First-principles data

With r2SCAN meta-GGA, we obtain for monoclinic Na₂ZrTe₃ (C2/m) a total magnetic moment per atom of 0.00 Bohr magnetons per atom.